Computed values

Crystal; Space group; Method; Remark; Result
Ga₂B₄N₃P₃; C222, no. 21; r2SCAN+D4; doubtful: it includes the strain energy of another functional's geometry; heat of formation -0.33 eV/atom
strontium ruthenium zinc hydride SrRuZnH₆; R3m, no. 160; PBE0; -; "calculated smallest valence-to-conduction band gap at the same k-point 4.315 eV; single-crystal elastic constant C11 95.97 GPa; single-crystal elastic constant C12 46.92 GPa; single-crystal elastic constant C13 28.39 GPa; single-crystal elastic constant C33 67.65 GPa; single-crystal elastic constant C44 -8.73 GPa"